First-principles data

Calculations on Ni2Pt2GeSi in P4mm with r²SCAN yield a bulk modulus of 215 GPa.